Computed values

[hybrid DFT (HSE06)] A-lanthanum oxide, C_{La}, charge +3, spin 1, about C1 symmetry, nucleus: O with 5 La at 2.70 to 2.79 Å and 2 O at 2.94 to 2.99 Å, with the most spin (remark: a lower, rearranged state exists; not fully relaxed): spin-up minus spin-down p occupation in the atom's PAW sphere = 0.705 electrons
[hybrid DFT (HSE06)] bixbyite indium oxide, Sc_{In}, charge +1, spin 1/2, on the In site with 6 O at a mean 2.19 Å, about C1 symmetry, nucleus: O with 3 In at 2.10 to 2.28 Å and 1 Sc at 2.17 Å, 2.67 Å from the atom with the most spin: spin-up minus spin-down p occupation in the atom's PAW sphere = 0.108 electrons
[hybrid DFT (HSE06)] monoclinic zirconia, Ti_{Zr}, charge -2, spin 1, about C1 symmetry, nucleus: O with 2 Zr at 1.98 to 2.06 Å and 1 Ti at 2.15 Å, 2.15 Å from the atom with the most spin: spin-up minus spin-down p occupation in the atom's PAW sphere = -0.004 electrons
[hybrid DFT (HSE06)] β-silicon nitride, (B_{Si} + V_{N}) complex, charge +1, spin 1/2, on the N site with 3 Si at a mean 1.73 Å, about Cs symmetry, nucleus: N with 3 Si at 1.70 to 1.76 Å, 1.7 Å from the atom with the most spin (remark: this charge is never the stable one): spin-up minus spin-down p occupation in the atom's PAW sphere = 0.022 electrons
[hybrid DFT (HSE06)] α-quartz silica, (As_{Si} + As_{Si}) complex, charge +1, spin 1/2, about C1 symmetry, nucleus: O with 1 Si at 1.65 Å and 1 As at 1.78 Å, 1.78 Å from the atom with the most spin (remark: this charge is never the stable one): spin-up minus spin-down p occupation in the atom's PAW sphere = 0.195 electrons
[hybrid DFT (HSE06)] wurtzite ZnO [P63mc], In on Zn's site next to a vacancy of Zn, charge +1, spin 1, about Cs symmetry, nucleus: O with 4 Zn at 1.95 to 1.98 Å, 3.01 Å from the atom with the most spin, mean of 2 alike: spin-up minus spin-down p occupation in the atom's PAW sphere = 0.031 electrons
[hybrid DFT (HSE06)] rutile titanium dioxide [P4₂/mnm], (Hᵢ + Hᵢ) complex, charge 0, spin 1, about C1 symmetry, nucleus: O with 3 Ti at 1.89 to 2.04 Å and 1 H at 2.02 Å, 5.73 Å from the atom with the most spin: spin-up minus spin-down p occupation in the atom's PAW sphere = -0.008 electrons
[hybrid DFT (HSE06)] IGZO (InGaZnO₄) [P2/m], (Ga_{Zn} + Zn_{Ga}) complex, Ga and Zn ordered in rows, charge +1, spin 1/2, about C1 symmetry, nucleus: O with 1 Ga at 1.95 Å and 2 Zn at 2.04 to 2.07 Å, with the most spin: spin-up minus spin-down p occupation in the atom's PAW sphere = 0.618 electrons
[hybrid DFT (HSE06)] m-hafnium oxide, (La_{Hf} + Hᵢ) complex, charge +1, spin 1/2, about C1 symmetry, nucleus: O with 1 O at 2.09 Å and 4 Hf at 2.20 to 2.47 Å, 2.09 Å from the atom with the most spin: spin-up minus spin-down p occupation in the atom's PAW sphere = 0.389 electrons
[hybrid DFT (HSE06)] sinoite (disilicon dinitride oxide), (V_{N} + V_{Si}) complex, charge +1, spin 1, about C1 symmetry, nucleus: N with 1 N at 1.40 Å and 2 Si at 1.87 to 1.93 Å, 3.67 Å from the atom with the most spin: spin-up minus spin-down p occupation in the atom's PAW sphere = 0.272 electrons
[hybrid DFT (HSE06)] HfZrO4 [Pc], vacancy of O next to interstitial H, polar orthorhombic phase, Hf and Zr in alternate (001) planes, charge -2, spin 1/2, on the O site with 1 Hf and 2 Zr at a mean 2.11 Å, about C1 symmetry, nucleus: O with 1 Hf at 2.09 Å and 2 Zr at 2.10 to 2.13 Å, 3.59 Å from the atom with the most spin: spin-up minus spin-down p occupation in the atom's PAW sphere = 0.014 electrons
[hybrid DFT (HSE06)] gallium nitride (GaN), (Fe_{Ga} + V_{N}) complex, charge +3, spin 5/2, about C3v symmetry, nucleus: N with 1 Fe at 1.90 Å and 3 Ga at 1.94 to 2.00 Å, 1.9 Å from the atom with the most spin, mean of 3 alike: spin-up minus spin-down p occupation in the atom's PAW sphere = 0.120 electrons